First-principles data

r2SCAN+rVV10//rev-vdW-DF2 gives the reaction AlF2* → AlF* + F* on Ir(111) (remark: the same calculation in rev-vdW-DF2 missed its lab check) an activation barrier from the adsorbed reactant of 1.31 eV.
r2SCAN+rVV10//rev-vdW-DF2 predicts that the SiF(CH<sub>3</sub>)<sub>2</sub>* fragmentation step giving SiFCH<sub>3</sub>* + CH<sub>3</sub>* on an Mo(110) slab (remark: the same calculation in rev-vdW-DF2 missed its lab check) has an activation barrier from the adsorbed reactant of 0.52 eV.
optB88-vdW//rev-vdW-DF2 predicts that the reaction CH3CH* → CH3C* + H* on Si-terminated tetragonal MoSi2(112) (remark: the same calculation in rev-vdW-DF2 missed its lab check) has an activation barrier from the adsorbed reactant of 0.79 eV.
rev-vdW-DF2 predicts that the elementary step CH<sub>3</sub>N(CH<sub>2</sub>)CCHN(CH<sub>2</sub>)CH<sub>2</sub>* → CH<sub>3</sub>N(CH)CCHN(CH<sub>2</sub>)CH<sub>2</sub>* + H* on the Ni-terminated (100) surface of δ-Ni<sub>2</sub>Si (axes b < a < c) (remark: this method missed its lab check) has an activation barrier from the adsorbed reactant of 0.51 eV.
optB88-vdW//rev-vdW-DF2 predicts that Cl transfer from adsorbed SiClOC(CH<sub>3</sub>)(CHC(CH<sub>3</sub>)(O)) to the Si-terminated PtSi(011) surface (lattice constants b < a < c) to give SiOC(CH<sub>3</sub>)(CHC(CH<sub>3</sub>)(O))* and Cl* (remark: the same calculation in rev-vdW-DF2 missed its lab check) has an activation barrier from the adsorbed reactant of 0.45 eV.
RPBE//rev-vdW-DF2 gives the reaction Ru(CH2CHCHCH2)(PhEt)* → Ru(CH2CHCHCH)(PhEt)* + H* on Ru(0001) precovered with 3.8 NH per nm² (1.59 nm² cell, PhEt: ethylbenzene) (remark: the reactant is unbound in this method, so this means little) an activation barrier from the adsorbed reactant of 0.69 eV.
RPBE//rev-vdW-DF2 predicts that SiH_ads → H_ads + Si_ads on the (111) surface of rhodium (remark: the saddle is mainly another motion than the bond's breaking) has an activation barrier from the adsorbed reactant of 0.62 eV.
rev-vdW-DF2 gives the reaction CH2NH* → CHNH* + H* on Co(0001) (remark: this method missed its lab check) an activation barrier from the adsorbed reactant of 0.23 eV and an energy of the transition state relative to the gas-phase reactant of -1.30 eV.
RPBE//rev-vdW-DF2 predicts that *Al(C<sub>2</sub>H<sub>5</sub>) → *Al + *C<sub>2</sub>H<sub>5</sub> on NiAl(110), Al/Ni-terminated has an activation barrier from the adsorbed reactant of 1.84 eV.
RPBE//rev-vdW-DF2 gives bond cleavage in Ta(NH<sub>3</sub>)* yielding Ta(NH<sub>2</sub>)* + H* on ε-TaN(10-11) terminated by N atoms (remark: the barrier may be too low, as DFT didn't follow the whole path) an activation barrier from the adsorbed reactant of 0.36 eV.
r2SCAN+rVV10//rev-vdW-DF2 predicts that the elementary step CH<sub>2</sub>CH* + * → CH<sub>2</sub>C* + H* on Al<sub>3</sub>Ti(110) with Al termination (remark: the same calculation in rev-vdW-DF2 missed its lab check) has an activation barrier from the adsorbed reactant of 0.50 eV.
rev-vdW-DF2 predicts that the elementary step CH<sub>3</sub>CHC* + * → CH<sub>2</sub>CHC* + H* on NiSi<sub>2</sub>(111) with Si termination (remark: this method missed its lab check) has an activation barrier from the adsorbed reactant of 1.08 eV.
r2SCAN+rVV10//rev-vdW-DF2 gives the elementary step CHCHCHCHCH* + * → CHCHCHCCH* + H* on TaSi<sub>2</sub>(10-12) with Si termination (remark: the same calculation in rev-vdW-DF2 missed its lab check; the surface itself rearranges) an activation barrier from the adsorbed reactant of 0.83 eV.
RPBE//rev-vdW-DF2 gives the reaction Si(CH3)(OCH(CH2N(CH3)2)(CH3))* → SiOCH(CH2N(CH3)2)(CH3)* + CH3* on Ni(111) an activation barrier from the adsorbed reactant of 1.06 eV.
RPBE//rev-vdW-DF2 predicts that the reaction CH2CH* → C2H2* + H* on Si-terminated C49-TiSi2(021) (axes a < c < b) has an activation barrier from the adsorbed reactant of 0.90 eV.
r2SCAN+rVV10//rev-vdW-DF2 gives the reaction AlH(acac)* → Al(acac)* + H* on Al/Sc-terminated Al3Sc(111) (acac: acetylacetonate) (remark: the same calculation in rev-vdW-DF2 missed its lab check) an activation barrier from the adsorbed reactant of 0.32 eV.
rev-vdW-DF2 gives the SiO dissociation step on Ni/Si-terminated NiSi(111) (SiO(a) → O(a) + Si(a)) (remark: this method missed its lab check) an activation barrier from the adsorbed reactant of 1.08 eV and an energy of the transition state relative to the gas-phase reactant of -2.04 eV.
r2SCAN+rVV10//rev-vdW-DF2 gives the elementary step AlH<sub>2</sub>(CH<sub>3</sub>)* + * → AlH(CH<sub>3</sub>)* + H* on RuAl(100) with Al termination (remark: the same calculation in rev-vdW-DF2 missed its lab check; the saddle has no imaginary mode on a rigid slab) an activation barrier from the adsorbed reactant of 1.35 eV and an energy of the transition state relative to the gas-phase reactant of -1.32 eV.
RPBE//rev-vdW-DF2 predicts that the reaction Ir(CH2CHCH2)2* → Ir(CH2CHCH2)(CH2CCH2)* + H* on Si-terminated IrSi(011) (axes b < a < c) has an activation barrier from the adsorbed reactant of 0.99 eV.
rev-vdW-DF2 predicts that transfer of C<sub>2</sub>H<sub>4</sub> from adsorbed W(C<sub>2</sub>H<sub>4</sub>) to the W(110) surface, leaving a W adatom (remark: this method missed its lab check) has an activation barrier from the adsorbed reactant of 0.40 eV.
rev-vdW-DF2 gives the reaction N(CH3)2* → CH3NCH2* + H* on Si-terminated MnP-type RhSi(011) (axes b < a < c) (remark: this method missed its lab check) an activation barrier from the adsorbed reactant of 0.82 eV.
optB88-vdW//rev-vdW-DF2 predicts that the reaction cyclo[CCHCHCHCH]* → CHCHCHCHC* on Si-terminated TiSi(210) (axes b < c < a) (remark: the same calculation in rev-vdW-DF2 missed its lab check; a much lower path may exist) has an activation barrier from the adsorbed reactant of 1.73 eV.
RPBE//rev-vdW-DF2 predicts that the elementary step CHNH<sub>2</sub>* → NH<sub>2</sub>* + CH* on CoSi(100) with mixed Co/Si termination has an activation barrier from the adsorbed reactant of 1.43 eV.
RPBE//rev-vdW-DF2 predicts that surface decomposition of AlCl2I* to AlClI* + Cl* on the Al termination of Al3Ta(110) has an activation barrier from the adsorbed reactant of 0.36 eV and an energy of the transition state relative to the gas-phase reactant of -1.13 eV.
r2SCAN+rVV10//rev-vdW-DF2 gives the Al(CH<sub>3</sub>)<sub>2</sub>Cl* fragmentation step giving Al(CH<sub>3</sub>)Cl* + CH<sub>3</sub>* on an Cu(111) slab (remark: the same calculation in rev-vdW-DF2 missed its lab check) an activation barrier from the adsorbed reactant of 0.45 eV and an energy of the transition state relative to the gas-phase reactant of -0.91 eV.
rev-vdW-DF2 gives the reaction cyclo[CCCHCHCHCH]* → CHCHCHCHCC* on Si-terminated tetragonal WSi2(112) (remark: this method missed its lab check; the surface itself rearranges) an activation barrier from the adsorbed reactant of 1.61 eV.
optB88-vdW//rev-vdW-DF2 predicts that the reaction Al(CH3)2Cl2* → Al(CH3)2Cl* + Cl* on Al/Ir-terminated IrAl(110) (remark: the same calculation in rev-vdW-DF2 missed its lab check) has an activation barrier from the adsorbed reactant of 0.22 eV.
r2SCAN+rVV10//rev-vdW-DF2 gives the surface reaction cyclo[CH(SiCl<sub>3</sub>)CHCHCHCH]* → cyclo[CH(SiCl<sub>2</sub>)CHCHCHCH]* + Cl* over the Si-terminated (111) plane of CoSi<sub>2</sub> (remark: the same calculation in rev-vdW-DF2 missed its lab check) an activation barrier from the adsorbed reactant of 1.27 eV and an energy of the transition state relative to the gas-phase reactant of 0.39 eV.
RPBE//rev-vdW-DF2 gives the reaction AlCpCl2* → AlCpCl* + Cl* on Al/Rh-terminated RhAl(110) an activation barrier from the adsorbed reactant of 0.30 eV and an energy of the transition state relative to the gas-phase reactant of -0.59 eV.
r2SCAN+rVV10//rev-vdW-DF2 predicts that the reaction C2H5* → CH3CH* + H* on Si-terminated ZrSi2(021) (axes c < a < b) (remark: the same calculation in rev-vdW-DF2 missed its lab check) has an activation barrier from the adsorbed reactant of 1.14 eV.